First-principles data

rev-vdW-DF2//r2SCAN+rVV10 run on SF6 on clean monoclinic HfO2(001), adsorbed as the whole molecule, 0.95 per square nanometre (remark: not checked against measurements; the surface is metastable, as it has a lower form) finished: adsorption energy (negative if bound) = -0.24 eV